Si vacancy near the SiO2/Si(001) interface (model 3), d = 8.8 Å into Si from interface 2, 4 bonded Si neighbours by HISS (remark: one site in one model; one charge is only metastable; a nearby site is lower; a lower state of another sort isn't counted; the defect moves or rebonds away from this site; the carrier is trapped on other atoms nearby; the same calculation in HSE06 missed its lab check) -> transition level above valence band of Si (-1/-2) 1.45 eV